| Compound | Case | Theory | Remark | Result |
|---|---|---|---|---|
| ZnSe (100) [F-43m]/GaP (100) [F-43m] interface, fit 2 | - | r2SCAN+rVV10 | - | ΔEv (ZnSe relative to GaP) -0.04 eV |
| TaN (110)/PtTe2 monolayer contact | - | r2SCAN+rVV10 with HSE06 band edges | the sheet didn't stay whole; this method failed a lab check: a barrier's change between two contacts, against spectra | φBn 0.808 eV; φBp -0.157 eV |
| Si→Bi substitution at the NiSi2(110)/Si(110) junction interface | at a coverage of 1.59 × 10¹⁴ atoms cm⁻² | r2SCAN meta-GGA | an idealized interface; this method failed its lab check | segregation energy from bulk Si -0.55 eV; E(solute at interface) − E(solute in bulk NiSi2) -1.70 eV; transfer energy from bulk Si to bulk NiSi2 1.15 eV; ΔφBn, doped minus clean interface -0.09 eV |
| SrVO3 on a ZnO (10-10) substrate | - | r2SCAN with HSE06 band edges | this method failed its lab check | φBn -0.01 eV; φBp 2.51 eV |
| F-43m InAs(100) on P63cm YInO3(10-10) | - | r2SCAN+rVV10 | - | ideal work of separation 1.20 J/m²; shortest interfacial contact distance 2.12 angstrom; potential step due to the interface dipole 1.03 eV |
| palladium containing dissolved bismuth at 700 kelvin | - | r2SCAN meta-GGA | - | ΔG_seg at grain boundaries -0.368 eV; minimum segregation energy -0.523 eV; excess volume per solute atom 8.187 Å^3 |
| ZrIr3 on a c-BN (001) substrate | - | r2SCAN with HSE06 band edges | this method failed its lab check | φBn 3.79 eV; φBp 2.00 eV |
| film of BaZrO3 (100) [Pm-3m] on WSi2 (101) [I4/mmm] | - | r2SCAN+rVV10 | it rests on a soft mode; an idealized interface; this method failed its lab check | static (relaxed-ion) inverse interfacial capacitance 0.8 m²/F; ΔEOT in the static (relaxed-ion) limit 0.3 angstrom |